Within PBEsol, PbZrO3 in R-3, No. 148 is found to have a lowest zone-center optical phonon frequency (negative if imaginary) of 86.25 1/cm.

Within WC, LaRhIn2 in Cmcm, No. 63 is found to have a DOS within ~0.2 eV of EF of 0.456 states/eV per atom.